Computed values

Hf2ZrS4Te2 (P3m1) was studied in r²SCAN, where its D(E) averaged from about 0.2 eV below to about 0.2 eV above EF equals 0.198 states/eV per atom.